Simulation summary

Crystal & Space group & Case & Functional & Remark & Result \\
\hline
La2Rh2Ag & P2/m & +2.4% biaxial strain in the (001) plane, other dimensions held & DFT (PBEsol) & doubtful: it relaxed to a cell whose proportions differ from the given one's by over 8% & density of states within about 0.2 eV of the Fermi level 0.638 states/eV per atom; energy relative to the unstrained cell 14.80 meV/atom; mean in-plane stress, positive in tension 4.082 GPa \\
La$_2$PtCu & Amm2 & -2.4% biaxial strain in the (100) plane & mBEEF & - & density of states within about 0.2 eV of the Fermi level 0.847 states/eV per atom; mean Fermi velocity 4.005 10⁵ m/s \\
beta-nickel monoaluminide & - & +3% shear strain between [110] and [001] & DFT (PBEsol) & - & density of states within about 0.2 eV of the Fermi level 0.411 states/eV per atom; mean Fermi velocity 7.063 10⁵ m/s; energy relative to the unstrained cell 4.464 meV/atom; shear stress 4.015 GPa \\
ScPdAg & I4mm & - & DFT (r2SCAN) & - & density of states within about 0.2 eV of the Fermi level 0.564 states/eV per atom; mean Fermi velocity 4.495 10⁵ m/s; Drude plasma energy (mean over directions) 4.595 eV; Drude plasma energy (in the basal plane) 4.469 eV; Drude plasma energy (along c) 4.837 eV; resistivity times mean free path, ρλ (mean over directions) 12.14 10⁻¹⁶ Ω m² \\